Computed values

Crystal & Symmetry & Case & Theory & Remark & Result \\
\hline
B4PAs2Sb & R3m & - & DFT-PBEsol & - & theoretical E$_g$ 0.45 eV \\
tetragonal K$_3$InBr$_4$ (1 0 0) surface & I4/mmm & film thickness 9.8 Å & DFT-HSE06 & - & average nearest-neighbor distance 3.285 angstrom; film thickness measured between the outermost atomic centers 6.734 angstrom; smallest interatomic separation 3.244 angstrom \\
sphalerite zinc telluride & - & Ir substitutional on Zn (IrZn), 1 out of 16 & DFT-r2SCAN & - & cell length a 6.110 angstrom; per-atom volume change ΔV/V$_0$ -0.196 % \\
orthorhombic K$_3$NbSe$_2$Te$_2$ & Fmm2 & Bi substitutional on Te (BiTe), 1 out of 8 & DSH & - & theoretical largest gap near E$_F$ 1.477 eV; theoretical HOMO-LUMO gap 1.477 eV; net μ$_{spin}$ per cell 1 μB; maximum site-projected spin moment 0.407 μB \\
trigonal RaSr$_2$S$_3$ & P$\bar{3}$m1 & - & DFT-HSE06 & - & volume 30.1 Å^3/atom \\
orthorhombic Hg$_3$STe$_2$ (0 1 0) surface & Cmc2$_1$ & film thickness 7.7 Å & DFT-PBEsol & - & CBM depth below vacuum 4.39 eV \\
UO$_2$F$_2$ (uranyl difluoride) & - & S substitutional on F (SF) in a sheet, 1 out of 14 & DFT-HSE06 & doubtful: the result may have an error that comes from the set-up or the analysis & ionization potential (IP) 9.56 eV \\
tetragonal Ni$_2$AuIn$_2$ & P4/mbm & - & DFT-HSE06 & - & D(E) averaged from about 0.2 eV below to about 0.2 eV above E$_F$ 0.370 states/eV per atom \\
tetragonal Ti$_4$IrAu & P4/mmm & - & DFT-r2SCAN & - & volume 16.2 Å^3/atom \\
monoclinic Ce$_2$AuP$_2$O (1 1 0) surface & C2/m & film thickness 3.9 Å & DFT-PBEsol & - & average nearest-neighbor distance 2.280 angstrom; film thickness measured between the outermost atomic centers 3.037 angstrom; smallest interatomic separation 2.144 angstrom \\
orthorhombic Bi$_3$InSe$_6$ & Cmc2$_1$ & - & DFT-HSE06 & - & theoretical minimum direct energy gap 1.416 eV \\
orthorhombic FeAl$_5$ (0 0 1) surface & Pmma & film thickness 20.8 Å & OFR2 & - & WF 4.29 eV \\